Simulation summary

- CuZnS$_{2}$ (space group P3m1), (11$\bar{2}$0) surface plane, thickness t = 5.5 Å: PBE surface formation energy 0.52 J/m2
- WMo$_{3}$S$_{6}$Se$_{2}$ (space group P$\bar{6}$m2), neutral Mo vacancy defect (site 1 of 2), 36-atom supercell, referenced to the pure elements: PBE+D3(BJ) E$_{form}$ 6.80 eV
- MgZnO2 (space group P3m1), F substituting for O (site 2 of 6), 5.56% F: PBEsol lattice parameter a 3.278 angstrom, c 15.57 angstrom, doped-site bond distance d$_{avg}$, averaged over the 4 nearest neighbours 2.169 angstrom, atomic volume change ΔΩ/Ω$_{0}$ 1.777 %
- Li$_{2}$Ga (space group Cmcm), neutral Li vacancy defect (14-fold site), supercell size: 36 atoms, chemical potential limit: Ga-rich: PET-OMat-S (machine-learned potential) E$_{form}$ 0.23 eV
- SrCaSi (space group Pnma), As substituting for Si, 25% As: PBEsol (remark: doubtful) net μ$_{spin}$ per cell 0.217 μB, highest spin magnetic moment among all atomic sites 0.010 μB
- RuNiAl$_{2}$ (space group P4/mmm): LDA mean density of states in a window of roughly ±0.2 eV centred on E$_{F}$ 0.349 states/eV per atom, ⟨v$_{F}$⟩ 5.369 10⁵ m/s
- bcc Sr, (001) surface plane, thickness t = 7.0 Å: PBEsol electron work function 2.58 eV [experimental value: Sr (Fm-3m): work function 2.76 eV]
- polar orthorhombic HfO$_{2}$ (space group Pca2$_{1}$), (100) surface plane, thickness t = 10.4 Å: HSE06@PBE IP 8.40 eV
- chalcopyrite LiInTe2 (space group I-42d), (110) surface, 4.6 Å film: PBE calculated VBM–CBM gap 1.70 eV [experimental value: bulk LiInTe2 (chalcopyrite, I-42d): band gap 1.46 eV]
- Sc2YN3 (space group I4/mmm), (110) surface, 6.9 Å film: PBE (remark: doubtful: the gap is so narrow that the bands may be crossed or inverted) calculated E$_{g}$^dir 0.085 eV
- Ga$_{2}$Al$_{3}$As$_{3}$Sb$_{2}$ (space group P1), neutral Al on the Sb site (next to 3 Al and 1 Ga), 30-atom supercell, referenced to the pure elements: PBE (remark: doubtful: it includes the strain energy of another functional's geometry) E$_{form}$ 1.76 eV
- CrB-type ScSi (space group Cmcm), (001) surface, 7.3 Å film: PBEsol electron work function 3.69 eV
- ordered Mg$_{0.4}$Zn$_{0.6}$O (space group R3m), neutral O vacancy defect (site 2 of 5), 30-atom supercell, referenced to the pure elements: PBE E$_{form}$ 5.32 eV
- ordered Si$_{1.5}$Ge$_{0.5}$C (space group Pmm2): WC mean density of states in a window of roughly ±0.4 eV centred on E$_{F}$ 0.132 states/eV per atom
- MgAl$_{2}$ (space group I4$_{1}$/amd), Zn atom occupying an Al lattice site, +1.5% (001) epitaxial strain, dopant fraction 1/16: PBE (remark: doubtful: it includes the strain energy of another functional's geometry) energy of substitution -0.05 eV
- romarchite (SnO): PBE+D3(BJ) mean density of states in a window of roughly ±0.4 eV centred on E$_{F}$ 0.044 states/eV per atom
- Na4Ag4Se2TeS (space group I4mm): PET-OMAD-S (machine-learned potential) average volume per atom 21.7 Å³ per atom
- Ta$_{2}$Nb$_{3}$CN$_{4}$ (space group I4/mmm): PBEsol average volume per atom 10.6 Å³ per atom
- TaSiAs (space group P4/nmm), neutral O interstitial, 24-atom cell: r2SCAN mean density of states in a window of roughly ±0.4 eV centred on E$_{F}$ 0.236 states/eV per atom
- chalcopyrite BeGeAs$_{2}$: PET-OMat-S (machine-learned potential) shear modulus (VRH average) 48.88 GPa, E$_{VRH}$ 118.0 GPa, stiffness matrix element C11 113.2 GPa, stiffness matrix element C12 45.14 GPa, stiffness matrix element C13 42.31 GPa, stiffness matrix element C33 116.9 GPa
- AgAlO$_{2}$ (space group Pna2$_{1}$): RPBE calculated VBM–CBM gap 0.92 eV [experimental value: band gap 2.95 eV (orthorhombic β)]
- B$_{5}$N$_{2}$P$_{2}$As (space group Cm), neutral As vacancy defect, 40 atoms/cell: PBE net μ$_{spin}$ per cell 0.999 μB, highest spin magnetic moment among all atomic sites 0.245 μB
- LiPd$_{2}$Sb (space group Fm$\bar{3}$m), (110) surface plane, thickness t = 9.0 Å: WC electron work function 4.10 eV
- Ga$_{2}$Sc$_{3}$AlB$_{2}$N$_{8}$ (space group C2): MACE-MPA-0 (machine-learned potential) (remark: doubtful: it relaxed to a cell whose proportions differ from the given one's by over 8%) average volume per atom 10.7 Å³ per atom
- NbTaO4 (space group Cm): PBE+D3(BJ) mean density of states in a window of roughly ±0.2 eV centred on E$_{F}$ 0.558 states/eV per atom
- Al$_{4}$HfZrO$_{10}$ (space group Amm2): PBE (remark: doubtful: it includes the strain energy of another functional's geometry) enthalpy of formation -3.11 eV/atom
- Al$_{2}$NP (space group R$\bar{3}$m), (11$\bar{2}$0) surface plane, thickness t = 4.7 Å: r2SCAN mean density of states in a window of roughly ±0.2 eV centred on E$_{F}$ 0.258 states/eV per atom
- InZrCN (space group P4/mmm), (110) surface, 9.3 Å film: LDA mean density of states in a window of roughly ±0.2 eV centred on E$_{F}$ 0.211 states/eV per atom
- MgCdZnTe$_{3}$ (space group P3m1): PBE average volume per atom 33.4 Å³ per atom
- CdZn2Se3 (space group P63mc): Stillinger-Weber (force field) average volume per atom 24.3 Å³ per atom
- trigonal Te, (10$\bar{1}$1) surface plane, thickness t = 11.6 Å: PBEsol surface formation energy 0.60 J/m2
- MgSiN2 (space group R-3m), (11-20) surface, 5.7 Å film: r2SCAN+rVV10 electron affinity χ 2.20 eV